We ran PBEsol on the diaspore-type HGaO₂(010) surface (5.9 Å thick layer) and found that its E_surf is 1.12 J/m^2.

We ran r2SCAN+SOC on the (100) surface of Zr2AuGe2 (space group P4/mbm) (13.6 Å film) (remark: doubtful: it includes the strain energy of another functional's geometry) and found that its E_surf is 1.60 J/m^2.

We ran LDA on the AgHg₂InS₄(010) surface (space group Cm) (4.1 Å thick layer) (remark: doubtful: it includes the strain energy of another functional's geometry) and found that its E_surf is 0.39 J/m^2.

We ran r2SCAN+rVV10 on the Rb₂AgCl₇(010) surface (space group C2/m) (10.3 Å thick layer) and found that its E_surf is 0.23 J/m^2.

We ran optB88-vdW on the Y₂PdGe₂(100) surface (space group P4/mbm) (6.8 Å thick layer) (remark: doubtful: it includes the strain energy of another functional's geometry) and found that its E_surf is 1.33 J/m^2.

We ran HSE06 on the HfW₃C₄(010) surface (space group C2/m) (6.2 Å thick layer) (remark: doubtful: it includes the strain energy of another functional's geometry) and found that its E_surf is 2.98 J/m^2.

When the Ca₂C₂At(010) surface (space group C2/c) (4.2 Å thick layer) is calculated with r2SCAN, the E_surf is 0.58 J/m^2.

We ran PBEsol on the RhSnTe(001) surface (space group P2₁/c) (12.0 Å thick layer) and found that its E_surf is 0.89 J/m^2.

When the RuPtNi₂(110) surface (space group P4/mmm) (5.6 Å thick layer) is calculated with PBEsol, the E_surf is 2.73 J/m^2.

We ran PET-OMat-S (machine-learned potential) on the (100) surface of Mg2Y2Cu (space group Ibam) (6.4 Å film) and found that its E_surf is 1.02 J/m^2.

We ran vdW-DF2 on the Tl₂ZnSiTe₄(100) surface (space group I4̄2m) (16.7 Å thick layer) (remark: doubtful: it includes the strain energy of another functional's geometry) and found that its E_surf is 0.21 J/m^2.

When the MgTi₄O₈(001) surface (space group F4̄3m) (8.4 Å thick layer) is calculated with PET-OMat-S (machine-learned potential), the E_surf is 0.65 J/m^2.

When the Pd₂NiAu(112̄0) surface (space group R3̄m) (5.5 Å thick layer) is calculated with SevenNet-0 (machine-learned potential), the E_surf is 1.39 J/m^2.

We ran MACE-MPA-0+D3(BJ) (machine-learned potential) on the BaZnO₂(010) surface (space group Pna2₁) (7.3 Å thick layer) and found that its E_surf is 0.74 J/m^2.

We ran PBEsol on the (100) surface of Zr4CoNi (space group I422) (6.3 Å film) and found that its E_surf is 2.09 J/m^2.

We ran r2SCAN on the InGaP₂(112̄0) surface (space group R3̄m) (8.0 Å thick layer) and found that its E_surf is 0.75 J/m^2.